DFT (PBEsol) run on alpha-quartz SiO2 [P3121], (10-10) surface plane, 10.0 Å film finished: surface formation energy = 1.99 J/m^2; vs expt.: surface energy = 1.03 J/m² (quartz, single crystal, (10-10) face, fracture surface energy, may include dissipation, double cantilever beam cleavage)
DFT (PBEsol) run on orthorhombic ordered Mg0.5Zn0.5F2 [Cmmm], V_Mg[0] defect, under -2% of biaxial strain in the (001) plane ({001} on the underlying tetragonal axes), 24-atom cell finished: largest atomic spin magnetic moment = 0.240 μ_B
optB88-vdW run on orthorhombic Pt2Ge3 [Pnma] (remark: doubtful: it includes the strain energy of another functional's geometry) finished: formation energy from the elements = -0.32 eV atom⁻¹
DFT (LDA) run on trigonal Cd3Zn3TeS2Se3 [P31m], (10-10) surface plane, 12.6 Å film (remark: doubtful: it includes the strain energy of another functional's geometry) finished: surface formation energy = 0.47 J/m^2
DFT (PBEsol) run on monoclinic ordered Hf0.25Zr0.25Ti0.5Se2 [Pm], V_Se[0] defect (site 4 of 8), 24-atom cell, from the pure elements (remark: doubtful: it includes the strain energy of another functional's geometry) finished: defect formation enthalpy ΔHf = 2.52 eV
HSE06@PBE run on ordered InTe0.5Se0.5, ultrathin sheet finished: calculated electronic band gap = 2.01 eV
DFT (r2SCAN) run on wurtzite AlAs [P63mc], Be substituting for Al, 1 in 18 (remark: doubtful) finished: substitution energy E_sub = 1.50 eV
DFT (PBEsol) run on trigonal AgPd2AuSn2 [P-3m1], (10-10) surface plane, 16.1 Å film (remark: doubtful: the cells may differ in a second way, such as a distortion that only some of them made, so their differences needn't come from the stated change) finished: surface formation energy = 0.86 J/m^2
DFT (PBEsol) run on orthorhombic CrTaO4 [Cmmm], (100) surface plane, 6.5 Å film finished: net magnetization = 0.45 μB/atom
DFT (PBEsol) run on orthorhombic CoNiSi [Pnma], (010) surface plane, 3.6 Å film finished: surface formation energy = 2.48 J/m^2
DFT (r2SCAN) run on orthorhombic AgInBi [Imm2], (010) surface plane, 8.4 Å film finished: work function Φ = 4.06 eV
DFT (r2SCAN) run on C14 Laves phase BaMg2 finished: unit-cell edge length a = 6.665 Å, unit-cell edge length c = 10.54 Å, density = 3.045 g/cm^3, average nearest-neighbor distance ⟨dNN⟩ = 3.399 Å, minimum interatomic distance = 3.197 Å; vs expt.: a = 6.649, c = 10.676 Å (MgZn2 type (C14))